When the surface reaction CCHCHCHCHCC_ads → CCHCHCCHCC_ads + H_ads on single-crystal Ru(10-15) is calculated with rev-vdW-DF2 (remark: this method missed its lab check), the ETS − EIS, with the adsorbed reactant as initial state is 0.55 eV.